According to HSEsol, Bi substituting for Sb in Hf3Sb [P1, #1] (1 in 8) has a D(E) averaged from about 0.4 eV below to about 0.4 eV above E_F of 0.471 states/eV per atom.
According to GGA-PBEsol, P substituting for Mg in wurtzite MgTe (1 in 24) has a ΔE_sub of 3.8 eV.
At the GGA-PBEsol level, NaAg3ZrSe4 [P-43m, #215] shows a m_e* of 0.25 m₀.
According to r²SCAN+D3(BJ), a neutral Hf vacancy (site 2 of 2) in Hf2ZrVSe8 [P2/m] (24-atom cell) has an average outward breathing displacement of the defect's nearest neighbours of -0.249 Å and a maximum atomic displacement in the host lattice of 0.677 Å.
According to SevenNet-0 (machine-learned potential), P substituting for Mg in post-perovskite MgGeO3 (1 in 6) has a ΔE_sub of 4.1 eV.
At the GGA-PBEsol level, the (110) surface of Ag2SiAs2 [I-42d] (12.0 Å film) shows a calculated E_gap of 0.9 eV.
According to r2SCAN meta-GGA, Mn substituting for Sc in Ra2ScCuO4 [P4/mmm] (1 in 4) has a ΔE_sub of 4.3 eV.
According to r²SCAN-L, La2Rh4AgSn3 [C222, #21] has a D(E) averaged from about 0.4 eV below to about 0.4 eV above E_F of 0.592 states/eV per atom.
According to GGA-PBEsol, RbNaIrF6 [P312] has a calculated largest spacing between adjacent energy levels near the Fermi level of 2.749 eV and a calculated energy separation between the highest filled and lowest empty states of 0.000 eV.
According to r²SCAN+D3(BJ)+SOC, CaScZn4 [F-43m, #216] has a D(E) averaged from about 0.4 eV below to about 0.4 eV above E_F of 0.467 states/eV per atom.
At the HISS level, PdSi3P2 [P1, #1] shows a m_e* of 0.20 m₀.
At the PET-OMat-S (machine-learned potential) level, Sc4P3N [Pm-3m] shows a polycrystalline shear modulus in the Voigt-Reuss-Hill approximation of 67.30 GPa, an aggregate Young's modulus Y (VRH) of 167.9 GPa, a largest normal-mode wavenumber at the simulation cell's Brillouin-zone center of 368.4 cm^-1, a Poisson's ratio ν_H in the Hill approximation of 0.247, a longitudinal sound velocity v_l (polycrystalline) of 7.606 km/s and an isotropic aggregate V_S of 4.406 km/s.
According to GGA-PBEsol, Pt5NiGeSi2(010) [Amm2, #38] (5.8 Å film) has a D(E) averaged from about 0.2 eV below to about 0.2 eV above E_F of 0.448 states/eV per atom.
At the GGA-PBEsol level, Mg5LaAg4(101) [P4/mmm, #123] (9.7 Å film) shows a D(E) averaged from about 0.2 eV below to about 0.2 eV above E_F of 0.553 states/eV per atom.
At the HSE12 level, Cs2CaCd2S4(010) [C2/m, #12] (8.4 Å film) shows a calculated lowest direct bandgap of 2.701 eV.
At the vdW-DF2 level, Ti3TaIn2C2 [P3m1] shows a D(E) averaged from about 0.4 eV below to about 0.4 eV above E_F of 0.400 states/eV per atom.
At the vdW-DF-C09 level, Co substituting for Cr in WCr4Al [F-43m] (1 in 16) shows a D(E) averaged from about 0.4 eV below to about 0.4 eV above E_F of 0.826 states/eV per atom.
At the GGA-PBEsol level, a neutral Se-on-Si antisite in Y8Si3Te3Se [R-3m, #166] (30-atom cell) shows a D(E) averaged from about 0.4 eV below to about 0.4 eV above E_F of 0.424 states/eV per atom.
According to r²SCAN+rVV10, a 2D sheet of GeTe [P3m1, #156] (2 layers) has an average nearest-neighbor distance of 2.735 Å, an out-of-plane distance between the outermost atoms of 6.299 Å and a mean interlayer spacing ⟨d⟩ of 4.757 Å.
At the HSE06 hybrid DFT level, CaP [P-62m, #189] shows a median optical transition energy of 4.906 eV.
According to PET-OMAD-S (machine-learned potential), a neutral Se-on-Si antisite in a sheet of SiSbSe3 (30-atom cell, from the pure elements) has an E_form of 1.8 eV.
According to HSE06 hybrid DFT, RuCo2CuAl4(100) [I4/mmm, #139] (9.8 Å film) has a D(E) averaged from about 0.2 eV below to about 0.2 eV above E_F of 0.218 states/eV per atom, a near-E_F spin polarization of 0.41 % and a largest single-site spin moment (m_max) of 1.649 μB.
At the MACE-MPA-0 (machine-learned potential) level, W2Mo8Cr [C2/m, #12] shows a bulk elastic modulus of 314 GPa.
At the rMS-RPBEl level, the (11-20) surface of CaNiSi2 [P63/mmc] (5.8 Å film) shows a work function of 3.6 eV.